Computed values

compound, system, method, remark, result
non-crystalline In–Ga–Zn oxide with [In]:[Ga]:[Zn] = 1:3:6, "O atom (bonded to 2 Ga and 1 Zn; 3.95 Å from the defect) at an O vacancy with one H 2.3 Å away (charge -1; as H on metal; the missing O was bonded to 1 Ga and 3 Zn; the metals nearest to the vacant site are Ga at 1.5 Å, Zn at 1.7 Å, Zn at 1.7 Å, Zn at 2.6 Å and In at 3.4 Å)", LAK on r2SCAN geometries, "such values missed their lab check; a learned potential made the glass; metals trap two of the electrons, and in HSE06 such forms are almost never as stable as charge +1", ¹⁷O quadrupolar coupling constant C_Q 4.29 MHz
In-Zn-O in the amorphous phase (In:Zn at. ratio 2:1), "O atom (bonded to 5 In; to 4 In without the defect; 3.37 Å from the defect) at interstitial H (charge +1; as a hydroxyl; nearest metals In at 2.6 Å, In at 2.7 Å, In at 3.0 Å, In at 3.1 Å and In at 3.1 Å)", DFT-r2SCAN, such values missed their lab check; a learned potential made the glass; includes a lasting rearrangement of the glass, ¹⁷O quadrupolar coupling constant C_Q 1.12 MHz; electric field gradient asymmetry parameter 0.72